We ran HSE06@PBE on In2GaN3 in P-3m1 and found that its theoretical minimum direct energy gap is 1.572 eV.
We ran M05-2X on Sc3BiSeTe5 in Cm (-1% biaxial strain in the (100) plane) and found that its theoretical minimum direct energy gap is 3.622 eV.
We ran GW (G₀W₀@r²SCAN) on trigonal GaPbIO₆ in No. 149 and found that its theoretical minimum direct energy gap is 4.434 eV.
We ran DFT (LDA) on tetragonal cadmium telluride in No. 136 and found that its theoretical minimum direct energy gap is 0.534 eV. Experiment gives CdTe (F-43m) a band gap of 1.5 eV (bulk).
We ran hybrid DFT (HSE06) on tetragonal CaSe₂ in No. 140 and found that its theoretical minimum direct energy gap is 2.568 eV.
We ran r²SCANh on monoclinic ordered Zr₀.₅Ti₀.₅O₂Br₂ in No. 5 and found that its theoretical minimum direct energy gap is 3.130 eV.
We ran hybrid DFT (HSE06) on AgTlI2 in I4/mcm (at 2 GPa) and found that its theoretical minimum direct energy gap is 1.932 eV.
When BaLa2O4 in Fd-3m is calculated with DFT (r2SCAN), the theoretical minimum direct energy gap is 3.950 eV.